We ran BEEF-vdW on the CaNiAsN (100) surface (P4/nmm, No. 129) (3.7 Å film) and found that its electron work function is 3.5 eV.

When the Pd$_5$Au$_4$Bi (110) surface (P4/mmm, No. 123) (4.7 Å film) is calculated with HISS (remark: doubtful), the electron work function is 5.0 eV.

When the Fe$_4$Pd$_4$Ni (001) surface (I4/mmm, No. 139) (7.2 Å film) is calculated with r2SCAN, the electron work function is 4.4 eV.

When the La$_4$Y$_4$Sc (001) surface (I4/mmm, No. 139) (10.1 Å film) is calculated with PBEsol, the electron work function is 2.9 eV.

When the Ca$_3$Mg$_2$Al$_7$ (100) surface (C2/m, No. 12) (13.8 Å film) is calculated with PBEsol, the electron work function is 3.4 eV.

We ran r2SCAN on the YScIrZn (110) surface (F$\bar{4}$3m, No. 216) (7.1 Å film) and found that its electron work function is 3.5 eV.

We ran PBEsol on the SrLaAuGe (110) surface (F$\bar{4}$3m, No. 216) (7.9 Å film) and found that its electron work function is 3.1 eV.

We ran r2SCAN+SOC on the MgSc$_3$Au$_2$ (101) surface (P4/mmm, No. 123) (13.0 Å film) and found that its electron work function is 3.7 eV.

We ran HSE06 on the Ta$_2$C (10$\bar{1}$0) surface (P$\bar{3}$1m, No. 162) (10.9 Å film) and found that its electron work function is 3.6 eV.

We ran HSE06 on the TaW$_2$Mo$_2$ (0001) surface (R$\bar{3}$m, No. 166) (13.7 Å film) and found that its electron work function is 4.1 eV.

We ran r2SCAN on the CoPdSb$_2$ (10$\bar{1}$0) surface (P$\bar{3}$m1, No. 164) (17.1 Å film) and found that its electron work function is 4.7 eV.

We ran LDA on the Sc$_6$CN$_2$ (100) surface (C2/m, No. 12) (20.6 Å film) and found that its electron work function is 3.0 eV.

We ran BEEF-vdW on a film, in (100) orientation, of SrPt$_2$ZnGe (about 9 Å thick (on the ordered crystal's own axes), with Pd for the outermost Pt) and found that its electron work function is 3.9 eV.

When an ultrathin sheet of LaTe$_2$S is calculated with r2SCAN (remark: doubtful), the electron work function is 4.9 eV.

We ran LDA on an ultrathin sheet of TiSnTaS$_6$ (Cm, No. 8) (2 layers) and found that its electron work function is 5.9 eV.

We ran HSE06 on the TaRuAu (110) surface (I4mm, No. 107) (4.7 Å film) (remark: doubtful) and found that its electron work function is 4.8 eV.

We ran HSE06 on the Sc$_4$AgZn (110) surface (P4/mmm, No. 123) (9.2 Å film) and found that its electron work function is 3.1 eV.

When the ScAuCuGa (110) surface (F$\bar{4}$3m, No. 216) (6.7 Å film) is calculated with HSE06, the electron work function is 4.1 eV.

When the Cu$_5$Zn$_2$Al (100) surface (I4/mmm, No. 139) (5.6 Å film) is calculated with PBEsol, the electron work function is 4.6 eV.

We ran r2SCAN on the (001) surface of Pd6NiIn5 (Immm) (6.5 Å film) (remark: doubtful) and found that its electron work function is 4.3 eV.

When the (110) surface of MoPt2 (Immm) (9.0 Å film) is calculated with r2SCAN+SOC, the electron work function is 5.3 eV.

When the CrB-type SrGe (001) surface (Cmcm, No. 63) (14.5 Å film) is calculated with r2SCAN+SOC (remark: doubtful), the electron work function is 2.9 eV.

When the BaLaAu$_4$ (100) surface (I$\bar{4}$m2, No. 119) (4.2 Å film) is calculated with r2SCAN, the electron work function is 3.2 eV.

We ran r2SCAN on the TaIrRh (10$\bar{1}$0) surface (P6$_3$/mmc, No. 194) (3.8 Å film) and found that its electron work function is 4.2 eV.

When the LaCo$_2$AsN (100) surface (Cmcm, No. 63) (5.6 Å film) is calculated with WC (remark: doubtful), the electron work function is 3.7 eV.

We ran SG4 on a film, in (11$\bar{2}$0) orientation, of YPd$_2$Sb (about 11 Å thick (on the ordered crystal's own axes), with Ag for the outermost Pd) and found that its electron work function is 4.1 eV.

We ran r2SCAN on the Cu$_3$ZnAl$_2$ (001) surface (Imma, No. 74) (6.3 Å film) and found that its electron work function is 4.7 eV.

When the Y$_2$Zn$_2$Al (100) surface (P4/mbm, No. 127) (13.8 Å film) is calculated with WC, the electron work function is 2.3 eV.

We ran PBEsol on the HfW$_3$C$_4$ (010) surface (C2/m, No. 12) (7.8 Å film) and found that its electron work function is 4.3 eV.

We ran r2SCAN on the NiZrP$_2$ (100) surface (P4/nmm, No. 129) (5.4 Å film) and found that its electron work function is 4.3 eV.

We ran HISS on the HfZrCS (11$\bar{2}$0) surface (R3m, No. 160) (8.4 Å film) and found that its electron work function is 3.4 eV.

We ran PBEsol on the Ru$_3$Co$_2$Ni$_2$ (010) surface (Cm, No. 8) (6.4 Å film) and found that its electron work function is 4.7 eV.